Within DFT-r2SCAN, the point defect Hᵢ in Mg₂OsSi₃ in P6₃/mmc, #194 is found to have a binding energy of one added H atom of -0.76 eV, a volume that one added H atom takes up of 2.6 Å³ and a change of the cell's net moment with one H atom added of 0.00 μB.
Within HSE06+D3, chalcopyrite ZnGeP₂ is found to have an energy of formation of -0.26 eV/atom. Measurements on it find a formation enthalpy of -96.7 kJ/mol.
Within r²SCAN-D4, MOF-74(Zn) with 1 out of 6 Zn atoms replaced by Mg and Cl on the aromatic rings is found to have a binding of PH3 of 80.1 kJ/mol, a binding of CO2 of 56.8 kJ/mol, a largest sphere that fits of 9.56 Å and a largest sphere that passes of 8.1 Å.
ZrNF in Pmmn, #59 was studied in r²SCAN+D4, where its energy of formation equals -2.80 eV/atom.
Within r²SCAN+rVV10, Cs3ScICl5 in C2/c is found to have an energy of formation of -2.34 eV/atom.
Within r²SCAN+rVV10, the (110) surface of Th₂NiC₂ in I4/mmm, #139 (spin-unpolarized) is found to have a surface energy of 1.40 J/m2.
Within r²SCAN, 4H-SiC with aluminum and germanium doping concentrations of 10^20.7 and 10^19.8 cm^-3, respectively, grown at 1525 °C and anion share 1 is found to have a log10 of the holes per cm³ of 20.70, an acceptor level of 0.160 eV, a log10 of the solubility per cm³ of 19.96 and a supersaturation of 0.592 eV.
Si: silicon with 1 C, 1 P and 1 H added, and 1 Si removed, in charge state +2, structure 6e0808 was studied in PBEsol, where its energy from the start equals 0.00 eV.